HISS run on cubic Nb6MnAl (Pm-3, no. 200) finished: calculated E_gap = 0.00 eV